hexagonal LaCo3Ni2 in #191 by DFT-r2SCAN (remark: the magnetic order is undecided) => magnetic moment 0.85 μB/atom
monoclinic Sr2CaFeSi4O12 in #5 by DFT-r2SCAN => formation energy -3.01 eV/atom
tetragonal MnGeO4 in #84 by DFT-r2SCAN => shear modulus 58 GPa, Young's modulus 155 GPa
orthorhombic AlAmN2 in #43 by DFT-r2SCAN => bulk modulus 131 GPa
LiMgBN2 in I-4m2 by DFT-r2SCAN => bulk modulus 87 GPa
tetragonal tungsten digermanide in #139 by DFT-r2SCAN => magnetic moment 0.00 μB/atom
HfTi2C in Cmmm, dilute Cu solute by DFT-r2SCAN => heat of solution of Cu 1.42 eV, heat of solution of Cu at saturation 1.81 eV, change of volume by one atom of Cu 8.7 Å³, excess of the heat at saturation over that from the element 0.39 eV
orthorhombic ordered Sn0.5Ge0.5Se in #26 by DFT-HSE06 => computed band gap 1.13 eV
trigonal ordered Ge0.75Si0.25 in #156, (11-20) face by DFT-r2SCAN => ionization potential 4.94 eV
monoclinic cuprous oxide in #11 by r2SCAN+U+rVV10 => density 6.26 g/cm³, energy above competing phases 32 meV/atom [experimental value: Cu2O (phase not stated): density 6 g/cm³ (cubic crystals)]
tetragonal La2SnSb2Te3 in #129, (001) face by DFT-PBEsol => surface energy 0.25 J/m2
cubic OsSeS in #198 by r2SCAN+rVV10 => shear modulus 134 GPa, Young's modulus 328 GPa
Hf4O7(TeO3) in P21 by DFT-r2SCAN => mean surface energy of the equilibrium shape 0.69 J/m², share of the equilibrium shape on its main form of face 57 %, flatness of the equilibrium shape 2.96
orthorhombic Ba2Sr2Ca2H7Cl4F in #25 by DFT-r2SCAN => formation energy -1.71 eV/atom
cubic Fe6CuAlC in #216, H_i defect by DFT-r2SCAN => binding energy of one added H atom -0.15 eV, volume that one added H atom takes up 2.1 Å³, change of the cell's net moment with one H atom added -0.53 μB, net moment lost on adding one H atom 0.53 μB
orthorhombic Sr5Sn2As6 in #55 by r2SCAN+rVV10 => formation energy -1.10 eV/atom
rhombohedral sodium bismuth sulfide in #166 by r2SCAN+rVV10 => density 5.25 g/cm³, energy above competing phases -96 meV/atom, cohesive energy 3.34 eV/atom
trigonal PdTi4Te8 in #164 by DFT-r2SCAN => energy above competing phases 20 meV/atom, states at Fermi level 0.41 per eV per atom
triclinic Ba11SrLu23AgO48 in #1 by DFT-HSE06 => computed band gap with spin-orbit coupling 1.52 eV
hexagonal lanthanum digermanide in #191 by r2SCAN+rVV10 => volume 23.9 Å³/atom
triclinic La7Ni8ScO16(O2)8 in #1 by r2SCAN+U => volume 12.7 Å³/atom
tetragonal Mn2Co2Ni2SnGe in #115 by DFT-r2SCAN => density 8.61 g/cm³, energy above competing phases 17 meV/atom, cohesive energy 4.29 eV/atom, states at Fermi level 0.25 per eV per atom
tetragonal Sc10Zr10Ru15Ag9Si in #79 by DFT-r2SCAN => shear modulus 67 GPa, Young's modulus 174 GPa
Sn3O4F4 in Pbcn by r2SCAN+rVV10 => volume 12.4 Å³/atom